Computed values

According to PBEsol on HSE06 geometries, an N dangling bond (backed by two Si) (charge 0; spin moment 1 μB; 4.4 Å into the amorphous Si3N4 from the interface; nearest its centre are N at 0.0 Å, Si at 1.7 Å and Si at 1.7 Å) in a stack of Si$_{3}$N$_{4}$ with an overlayer of SiO$_{2}$ (remark: atoms' shifts narrowly missed their lab check; one small model of the interface) has an initial-state N 1s binding-energy shift caused by the defect (one atom 2.9 Å from the defect's centre, the lower in value of 2 sorts there) of -0.26 eV, an initial-state N 1s binding-energy shift caused by the defect (mean over 2 atoms 2.9 Å from the defect's centre, the higher in value of 2 sorts there) of -0.11 eV, an initial-state Si 2p binding-energy shift caused by the defect (one atom 2.9 Å from the defect's centre) of -0.12 eV, an initial-state N 1s binding-energy shift caused by the defect (one atom 3.0 Å from the defect's centre) of 0.21 eV, an initial-state N 1s binding-energy shift caused by the defect (one atom 3.1 Å from the defect's centre) of 0.00 eV and an initial-state N 1s binding-energy shift caused by the defect (mean over 2 atoms 3.2 Å from the defect's centre) of 0.07 eV.
According to DFT (PBEsol), Re randomly substituted for Al in ruthenium aluminide (RuAl) (Pm$\bar{3}$m) (11.8 defects per 100 lattice sites, i.e. 24% of the Al sublattice) has a root-mean-square displacement of the atoms from their lattice sites of 0.07 Å and a largest principal strain against the perfect crystal at equal volume (in any cell, uncertain by up to 2 points) of 0.3 %.
At the HSE06//r²SCAN+rVV10 level, α-quartz SiO2(10-10) with 7.6 vicinal silanols per nm², after replacing 7.6 OH per nm² by Cl (1.31 nm² surface cell) shows a highest occupied level of the slab's upper half (relative to vacuum) of -8.93 eV and a lowest unoccupied level of the slab's upper half (relative to vacuum) of -1.27 eV.
According to rev-vdW-DF2, the TDMAT precursor adsorbed on clean Ta(110) (non-dissociative adsorption, θ = 0.81 nm⁻²) (remark: the same calculation in r2SCAN+rVV10 missed its lab check) has an adsorption energy (negative if bound) of -2.79 eV.
According to transition-state theory on HSE06-D3(BJ)//r²SCAN+rVV10, the ligand transfer F* + GeCl4 → Cl* + GeFCl3, which hands Cl to a top Sc atom (originally bonded to 5 F) on ScF$_{3}$(100), fivefold site (1.62 nm² surface cell) (remark: r2SCAN+rVV10 missed its lab check on barriers; the products lie above the transition state) has a log10 of the rate of crossing the barrier in s⁻¹ (from the gas at 1 Torr, per free site, 150 °C) of 2.1, a log10 of the rate of crossing the barrier in s⁻¹ (from the gas at 1 Torr, per free site, 250 °C) of 1.7, a log10 of the rate of crossing the barrier in s⁻¹ (from the gas at 1 Torr, per free site, 350 °C) of 1.5, a log10 of the rate constant of crossing the barrier in s⁻¹ (from the adsorbed state, 150 °C) of 8.8, a log10 of the rate constant of crossing the barrier in s⁻¹ (from the adsorbed state, 250 °C) of 9.6 and a log10 of the rate constant of crossing the barrier in s⁻¹ (from the adsorbed state, 350 °C) of 10.1.
At the DFT (r2SCAN) level, a (110) slab of vanadium trialuminide (VAl$_{3}$) (I4/mmm) (Al3Ti-type (D0_22), relaxed 1×1 slab of 15.9 Å, cut across a 1.32 Å interlayer spacing, Al outermost on one side, V and Al on the other, Al-only side, Al site 1.14 Å under the topmost atom) (remark: r2SCAN probably overstates the clean faces' magnetism) shows an outward displacement from the bulk site of 0.13 Å, a lateral displacement from the bulk site of 0.00 Å, a Bader charge of 0.21 e, a shortest Al-V distance of 2.649 Å and an atomic magnetic moment of 0.00 μB.
According to HSE06 on r²SCAN geometries, an O vacancy holding one H (charge 0; as H on metal; the missing O was bonded to 1 In and 2 Ga; nearest metals Ga at 1.7 Å, In at 1.9 Å, Ga at 2.3 Å, Ga at 3.3 Å and In at 3.4 Å) in a-In-Ga-O (cation ratio In:Ga = 1:5) (remark: not checked against measurements; a learned potential made the glass; this form is never the stable one in HSE06) has a standard deviation of the whole ESR pattern from In, Ga and H hyperfine splittings of 125.9 mT, a standard deviation of the whole ESR pattern from In, Ga and H hyperfine splittings (without the nucleus that adds most) of 38.5 mT and a participation ratio of the spin (as a share of a cell of about 180 atoms) of 0.028.
According to PBEsol on r²SCAN geometries, interstitial Zr in a-SiCN:H with 39 at.% H (total charge +3, E$_{F}$ halfway between the band edges, sample mean over cells with the metal at each cell's lowest-energy site) (remark: not checked against measurements; the glass is a bond-switching model; the glass settled further in some cells) has a solution energy (against bulk Zr) of 4.40 eV and a solution energy (against a free Zr atom) of -2.39 eV.